Simulation summary

We ran PBEsol on SnCdLi2Te2Se2 (space group Fmm2, orthorhombic) and found that its computed band gap is 0.54 eV.